[DD-r²SCAN] monoclinic HfO2 (P21/c), Sn on Hf's site next to a vacancy of O, on the O site with 3 Hf neighbours at a mean 2.08 Å, net spin 0 μB at charge +2 and 1 μB at charge +1, in a metastable form at charge +2 (remark: one charge is never the lowest (negative U); the host also self-traps holes; such values missed their lab check): vertical PL energy, valence band hole captured by the defect at q = +1 = 2.08 eV, vertical photoionisation energy for hole release from charge state +2 = 5.14 eV